N on a fourfold site next to Nb and Si in HfO₂ at a relative chemical potential Δμ(O) of −3.35 eV
functional: VASP (PBEsol, Makov-Payne)
remark: Fermi level 2 eV below the conduction edge
defect formation energy: 0.909 eV